{"formula": "Co3Cu2", "sg": "P3m1", "case": "biaxial ε∥ = -1%, (0001) plane", "xc": "GGA-PBE", "length of lattice vector a [Å]": 2.480, "unit-cell edge length c [Å]": 20.93, "mass density [g cm⁻³]": 9.053, "average nearest-neighbor distance [Å]": 2.460, "shortest bond length from Cu to its first coordination sphere [Å]": 2.480, "maximum distance from Cu to its first-shell neighbors [Å]": 2.587}
{"formula": "AgInCr4Se8", "sg": "F-43m", "case": "-2.25% biaxial strain in the (111) plane", "xc": "GGA-PBEsol", "length of lattice vector a [Å]": 10.56, "mass density [g cm⁻³]": 6.003, "average nearest-neighbor distance [Å]": 2.492, "shortest bond length from Ag to its first coordination sphere [Å]": 2.526, "maximum distance from Ag to its first-shell neighbors [Å]": 2.534, "out-of-plane strain ε⊥ for the (111) orientation [%]": 2.138}
{"formula": "AlBP2", "sg": "P3m1", "xc": "PBE+D3(BJ)", "length of lattice vector a [Å]": 3.263, "unit-cell edge length c [Å]": 18.23, "mass density [g cm⁻³]": 2.955, "average nearest-neighbor distance [Å]": 2.116}
{"formula": "HfTi2W3N6", "sg": "P3m1", "case": "biaxial ε∥ = +2%, (0001) plane", "xc": "r²SCAN", "length of lattice vector a [Å]": 2.948, "unit-cell edge length c [Å]": 16.77, "mass density [g cm⁻³]": 11.97, "average nearest-neighbor distance [Å]": 2.191, "shortest bond length from W to its first coordination sphere [Å]": 2.213, "maximum distance from W to its first-shell neighbors [Å]": 2.223}
{"formula": "WSiC2", "sg": "Pmn21", "case": "+0.75% biaxial strain in the (010) plane", "xc": "GGA-PBEsol", "length of lattice vector a [Å]": 3.107, "b [Å]": 6.590, "unit-cell edge length c [Å]": 4.523, "mass density [g cm⁻³]": 8.462, "average nearest-neighbor distance [Å]": 1.916, "shortest bond length from C to its first coordination sphere [Å]": 1.884}
{"formula": "KScTi2O6", "sg": "Pmm2", "case": "at 15 GPa", "xc": "GGA-PBEsol", "length of lattice vector a [Å]": 3.255, "b [Å]": 7.346, "unit-cell edge length c [Å]": 4.631, "mass density [g cm⁻³]": 4.135, "average nearest-neighbor distance [Å]": 1.913, "shortest bond length from K to its first coordination sphere [Å]": 2.424}
{"formula": "YFe2", "sg": "P63/mmc", "case": "biaxial ε∥ = +0.75%, (0001) plane", "xc": "GGA-PBEsol", "length of lattice vector a [Å]": 5.098, "unit-cell edge length c [Å]": 8.166, "mass density [g cm⁻³]": 7.249, "average nearest-neighbor distance [Å]": 2.652, "shortest bond length from Y to its first coordination sphere [Å]": 2.947, "maximum distance from Y to its first-shell neighbors [Å]": 3.109}
{"formula": "Y3MnRh5", "sg": "R-3", "xc": "GGA-PBE", "length of lattice vector a [Å]": 8.096, "unit-cell edge length c [Å]": 17.17}